Computed values

When Be on Al's site next to Zr on Al's site in wurtzite AlN in P63mc (charge +1, spin 1/2, about C1 symmetry, nucleus: N with 4 Al at 1.89 to 1.90 Å, 2.88 Å from the atom with the most spin) is calculated with HSE06, the net p spin on the atom (in its PAW sphere) is 0.034 electrons.
When Hf on Al's site next to a vacancy of O in alpha-Al2O3 in R-3c (charge -1, spin 1, about C1 symmetry, nucleus: O with 4 Al at 1.82 to 1.97 Å, 3.15 Å from the atom with the most spin) is calculated with HSE06 (remark: the ground state is unsure), the net p spin on the atom (in its PAW sphere) is 0.026 electrons.
When a defect pair of an Y-on-Hf substitution and a Sn-on-Hf substitution in monoclinic HfO2 in P21/c, #14 (charge +1, spin 1, about C1 symmetry, nucleus: O with 3 Hf at 2.05 to 2.21 Å, 2.59 Å from the atom with the most spin) is calculated with HSE06, the net p spin on the atom (in its PAW sphere) is 0.089 electrons.
When a defect pair of a S-on-O substitution and a N-on-O substitution in beta-Ga2O3 in C2/m, #12 (charge 0, spin 1/2, on the O site with 3 Ga at a mean 1.91 Å and the O site with 3 Ga at a mean 1.87 Å, about C1 symmetry, nucleus: N with 3 Ga at 1.86 to 1.94 Å, part of the defect and with the most spin) is calculated with HSE06 (remark: this charge is never the stable one), the net p spin on the atom (in its PAW sphere) is 0.567 electrons.